DFT results

At the HSE12s level, Au₂Al in Fmmm shows a theoretical electronic band gap of 0.00 eV. As measured, Au2Al (phase not stated) has a band gap of 0 eV (metallic, no gap).
According to vdW-DF, Al substituting for Ni (site 3 of 3) in Ba6Ni5O15 in R32 (1 in 5) has a net spin magnetization integrated over the cell of 3 Bohr magnetons and a maximum spin magnetic moment on a single atom of 1.722 Bohr magnetons.
At the mTASK level, the In_Zn defect (site 1 of 3) in MgCdZn₆S₈ in P4̄2m (on 1 of 12 sublattice sites) shows a theoretical largest eigenvalue gap in the neighborhood of the Fermi level of 2.814 eV and a theoretical energy gap between occupied and unoccupied states of 0.000 eV.
At the HSE level, the As_O defect (site 4 of 5) in Bi₂Se₃O₁₀ in C2/c (on 1 of 20 sublattice sites) shows a lattice parameter a of 15.97 Å, a unit-cell edge length b of 8.167 Å, a cell length c of 8.118 Å, a mean shortest interatomic distance from the doping site of 1.772 Å and a relative change in volume per atom of 6.761 %.
According to HSE, Mo₃Ge₂Si₄(001) surface in I4/mmm (slab thickness = 11.9 Å) has a theoretical electronic band gap of 0.00 eV.
According to DFT-LDA, YBiO2Se in Cmcm has a conduction-band effective mass of 0.53 m_0.
According to r2SCAN+D3(BJ), a two-dimensional structure of MoVSe₄ in Pm (2-layer) has an energy of cleavage of 0.52 J m⁻².
According to N12-SX, YCuSe₂ in P3m1 has a theoretical electronic band gap of 2.07 eV.